Calculations on tetragonal CrNb15O13 [P4/mmm, No. 123] with DFT (r2SCAN) yield a rigidity modulus of 127 GPa and an E of 323 GPa.

Calculations on tetragonal Ca7LaCo8N8 [P-4m2, No. 115] with DFT (r2SCAN) yield a rigidity modulus of 54 GPa and an E of 138 GPa.

With DFT (r2SCAN), we obtain for orthorhombic Ti5MoAl2 [Amm2, No. 38] a rigidity modulus of 56.7 GPa and an E of 148 GPa.

Calculations on rhombohedral C3H [R-3m, No. 166] with r2SCAN+rVV10 yield a rigidity modulus of 105 GPa and an E of 249 GPa.

With r2SCAN+rVV10, we obtain for tetragonal CaIn2Te4 [P4/nbm, No. 125] a rigidity modulus of 14 GPa and an E of 36 GPa.

Calculations on cubic AgSbO3 [Pn-3, No. 201] with DFT (r2SCAN) yield a rigidity modulus of 37 GPa and an E of 98 GPa.

With r2SCAN+rVV10, we obtain for orthorhombic Li5AsO [Pna2_1, No. 33] a rigidity modulus of 24 GPa and an E of 59 GPa.

With r2SCAN+U, we obtain for monoclinic MoAsO4 [Cc, No. 9] a rigidity modulus of 57 GPa and an E of 145 GPa.

With DFT (r2SCAN), we obtain for orthorhombic perovskite BiInO3 [Pna2_1, No. 33] a rigidity modulus of 48 GPa and an E of 125 GPa.

With DFT (r2SCAN), we obtain for monoclinic VF4 [P2_1/c, No. 14] a rigidity modulus of 18 GPa and an E of 41 GPa.

With DFT (r2SCAN), we obtain for Ti5SiSb2 [Cmcm] a rigidity modulus of 55 GPa and an E of 143 GPa.

Calculations on hexagonal Mo2O3 [P6_322, No. 182] with r2SCAN+U yield a rigidity modulus of 80 GPa and an E of 209 GPa.

With DFT (r2SCAN), we obtain for monoclinic CaMnBeP2 [P2_1/c, No. 14] a rigidity modulus of 53 GPa and an E of 127 GPa.

With r2SCAN+rVV10, we obtain for triclinic MnGaAlTe3Se [P1, No. 1] a rigidity modulus of 19 GPa and an E of 47 GPa.

Calculations on tetragonal NbVCo [P4_122, No. 91] with DFT (PBEsol) yield a rigidity modulus of 71 GPa and an E of 193 GPa.

With r2SCAN+U, we obtain for rhombohedral Ba5Mn3Os2O15 [R-3m, No. 166] a rigidity modulus of 54 GPa and an E of 139 GPa.

With DFT (r2SCAN), we obtain for Nb3Cr [Pm-3n] a rigidity modulus of 66 GPa and an E of 174 GPa.

With DFT (r2SCAN), we obtain for hexagonal Mo3C2H [P-6m2, No. 187] a rigidity modulus of 209 GPa and an E of 516 GPa.

With r2SCAN+U+rVV10, we obtain for trigonal MnBr2 [P-3m1, No. 164] a rigidity modulus of 12 GPa and an E of 31 GPa.

With r2SCAN+U, we obtain for CaCuCoF7 [Imma] a rigidity modulus of 37 GPa and an E of 94 GPa.

Calculations on cubic Ca3PN [Pm-3m, No. 221] with DFT (r2SCAN) yield a rigidity modulus of 58 GPa and an E of 136 GPa.

With DFT (r2SCAN), we obtain for hexagonal Fe2CoSb3 [P6_3/mmc, No. 194] a rigidity modulus of 56 GPa and an E of 138 GPa.

Calculations on rock-salt LaSb [Fm-3m, No. 225] with r2SCAN+rVV10 yield a rigidity modulus of 34 GPa and an E of 85 GPa.

Calculations on Ni2VAl [Fm-3m] with DFT (r2SCAN) yield a rigidity modulus of 64.5 GPa and an E of 175 GPa.

Calculations on ZrWOs [Imma] with DFT (r2SCAN) yield a rigidity modulus of 85 GPa and an E of 229 GPa.

Calculations on Co4Rh5Be3 [P4/mmm] with DFT (PBEsol) yield a rigidity modulus of 106 GPa and an E of 276 GPa.

Calculations on tetragonal KTcAs [P4/nmm, No. 129] with r2SCAN+rVV10 yield a rigidity modulus of 18 GPa and an E of 44 GPa.

With DFT (r2SCAN), we obtain for triclinic SbO2 [P-1, No. 2] a rigidity modulus of 37 GPa and an E of 93 GPa.

Calculations on cubic Ga3MoO6 [Ia-3, No. 206] with DFT (r2SCAN) yield a rigidity modulus of 75 GPa and an E of 201 GPa.

Calculations on rhombohedral NiCr3O6 [R3, No. 146] with r2SCAN+U yield a rigidity modulus of 98 GPa and an E of 257 GPa.

Calculations on tetragonal BaAgCuGeSe4 [I-4, No. 82] with r2SCAN+rVV10 yield a rigidity modulus of 13.3 GPa and an E of 36.5 GPa.

With r2SCAN+U, we obtain for rhombohedral MnSnO3 [R3c, No. 161] a rigidity modulus of 81 GPa and an E of 212 GPa.